First-principles data

alpha-cristobalite SiO2 (101) surface carrying 4.9 × 10¹⁴ single silanols/cm², band of the skeletal bend at CH bonded to two C and Ru (mixed with the Ru-C stretch of C bonded to O and Ru; skeletal bend at Ru bonded to six C and O; the lower in wavenumber of 2 such; one mode per cell) at the reacting site after the step Ru(chd)(CO)3 → Ru(chd)(CO)2* + CO (chd = 1,3-cyclohexadiene), cell area 1.6 nm² by rev-vdW-DF2 (remark: such values missed their lab check in r2SCAN+rVV10; the product may have lower forms) => harmonic wavenumber 532 cm-1
hydroxylated monoclinic HfO2(-111) slab carrying 2.3 bridging and 2.3 terminal OH groups per square nanometer, band of the Hf-O stretch of O bonded to two Hf (mixed with the antisymmetric Hf-O stretch of O bonded to four Hf; one mode per cell) at the reacting site after the step O-H* + Hf(OMe)4 → O-Hf(OMe)3* + MeOH, cell area 1.3 nm² by r²SCAN+rVV10 (remark: such values missed their lab check in r2SCAN+rVV10; the product may have lower forms) => harmonic wavenumber 547 cm-1, harmonic wavenumber with D in place of H 534 cm-1
β-Si3N4(0001) with 6.0 NH2 and 6.0 NH per nm², band of the antisymmetric Hf-N stretch of NH2 bonded to Hf (mixed with the rock of NH2 bonded to Hf; the lower in wavenumber of 2 such; one mode per cell) at the reacting site after the step N-H* + N-Hf(NH2)3* → (N)2Hf(NH2)2* + NH3 (earlier: HfCl4 binds at N-H and loses Cl as HCl, then NH3 replaces the grafted group's Cl with NH2, releasing HCl (three times)), 1.5 nm² cell by GGA-PBEsol (remark: such values missed their lab check in r2SCAN+rVV10; the product may have lower forms) => harmonic wavenumber 483 cm-1